We ran ωB97M-V//ωB97X-D3(BJ) on gaseous MoF5(hmds) (name: (bis(trimethylsilyl)amido)pentafluoromolybdenum) (remark: not checked against measurements; far from the other functionals) and found that its vertical electron detachment energy of the anion is 4.34 eV. We ran CCSD(T)//ωB97X-D3(BJ) on gaseous CuCl(PMe3) (name: chloro(trimethylphosphine)copper) (remark: not checked against measurements; the ion is at best metastable) and found that its vertical electron detachment energy of the anion is 0.37 eV. When gaseous C6F6 (name: hexafluorobenzene) is calculated with CCSD(T)//ωB97X-D3(BJ) (remark: not checked against measurements), the vertical electron detachment energy of the anion is 1.45 eV. We ran CCSD(T)//ωB97X-D3(BJ) on gaseous FeBr(CO)3 (name: bromotricarbonyliron) (remark: not checked against measurements; spin-contaminated) and found that its vertical electron detachment energy of the anion is 3.12 eV. We ran PBE0-D3(BJ)//ωB97X-D3(BJ) on gaseous MnCp(CO)(CNMe) (name: carbonyl(cyclopentadienyl)(methyl isocyanide)manganese) (remark: not checked against measurements) and found that its vertical electron detachment energy of the anion is 1.58 eV.